First-principles data

crystal; symmetry; system; method; density of electronic states g(E) within roughly 0.4 eV on either side of the Fermi level [states/eV per atom]
Ta4W3Mo4; C2/m; neutral W vacancy (next to 4 Mo, 2 Ta and 2 W), 44-atom cell; PBEsol; 0.630